DFT results

Compound, Case, Theory, Remark, Result
gadolinium replacing hafnium paired with a vacancy of oxygen at the 180-degree domain wall on (100) in polar orthorhombic (Pca21) Hf0.5Zr0.5O2, "with the tetragonal pattern reversed and the polar layers in register, cations ordered in planes that alternate along c, charge +1, defect at (0, 0, 0) and (0.25, -0.25, 0.25) of the non-polar parent's cell, 3-fold O site, one defect per 51 Å² of wall", r2SCAN on r2SCAN+rVV10 geometries, "not checked against measurements; the wall slides freely from some places; uncorrected for its images' field, which can attract the wall", "defect binding energy at the domain wall, where positive values favour binding 1.373 eV"
"tetragonal PbTiO3, 180° DW, (110) wall plane, V_O at the wall", "with a and b clamped to SrTiO3, charge +2, defect at (0.5, 0.5, 0) of the non-polar parent's cell, one defect per 91 Å² of wall", HSE06 on r2SCAN+rVV10 geometries, "not checked against measurements; uncorrected for its images' field, which can attract the wall", "defect binding energy at the domain wall, where positive values favour binding 0.297 eV; absolute energy difference between the two domains 0.003 eV"
silicon replacing hafnium paired with a vacancy of oxygen at the 180-degree domain wall on (010) in polar orthorhombic (Pca21) HfO2, "with the tetragonal pattern kept and the polar layers in register, charge 0, defect at (0, 0, 0) and (0.25, -0.25, 0.25) of the non-polar parent's cell, 3-fold O site, one defect per 53 Å² of wall", r2SCAN+rVV10, not checked against measurements; the defect partly reverses its neighbours; the wall slides freely from some places, "defect binding energy at the domain wall, where positive values favour binding 0.868 eV"
vacant O site at the 180° domain wall lying in the (010) plane of the polar o-phase (Pca2₁) of Hf0.5Zr0.5O2, "with the tetragonal pattern kept and the polar layers in register, cations ordered in planes that alternate along c, at -1% biaxial strain across the polar axis, charge 0, defect at (0.25, 0.75, 0.25) of the non-polar parent's cell, 3-fold O site, one defect per 53 Å² of wall", r2SCAN on r2SCAN+rVV10 geometries, "not checked against measurements; the wall slides freely from some places; the wall is held partway through a step, so it depends on the defects' spacing", "defect binding energy at the domain wall, where positive values favour binding 0.090 eV"
aluminum replacing zirconium paired with a vacancy of oxygen at the 180-degree domain wall on (010) in polar orthorhombic (Pca21) ZrO2, "with the tetragonal pattern kept and the polar layers in register, charge +1, defect at (0, 0, 0) and (0.25, -0.25, -0.25) of the non-polar parent's cell, 3-fold O site, one defect per 54 Å² of wall", LDA on r2SCAN+rVV10 geometries, "not checked against measurements; the wall slides freely from some places; uncorrected for its images' field, which can attract the wall", "defect binding energy at the domain wall, where positive values favour binding 0.158 eV"